Simulation summary

We ran LDA on a sheet of VSe2 (P-3m1) (1 layer) and found that its DOS within ~0.2 eV of EF is 0.863 states/eV per atom and its highest spin magnetic moment among all atomic sites is 0.001 μ_B. When the (110) facet of orthorhombic LaSb2 (Cmce) (4.5 Å thick layer) is calculated with GGA-PBE (remark: doubtful), the DOS within ~0.2 eV of EF is 0.260 states/eV per atom. When the (110) facet of tetragonal TiNb (I4_1/amd) (9.1 Å thick layer) is calculated with GGA-PBEsol, the DOS within ~0.2 eV of EF is 1.567 states/eV per atom. When the (010) facet of orthorhombic TiSi (Cmmm) (8.4 Å thick layer) is calculated with AM05, the DOS within ~0.2 eV of EF is 0.880 states/eV per atom.